| formula | system | theory | remark | weakest principal silicon-29 hyperfine coupling [MHz] | median-magnitude eigenvalue of A(²⁹Si) [MHz] | largest-magnitude principal component of A(²⁹Si) [MHz] |
|---|---|---|---|---|---|---|
| α-quartz SiO<sub>2</sub> | hydrogen interstitial (H<sub>i</sub>), charge 0, spin 1/2, about C2 symmetry, nucleus: Si with 4 O at 1.61 Å, 3.62 Å from the atom with the most spin, mean of 2 alike | HSE06 hybrid DFT | this charge is never the stable one; the isotropic part lacks core polarization | -2.15 | -2.67 | -3.71 |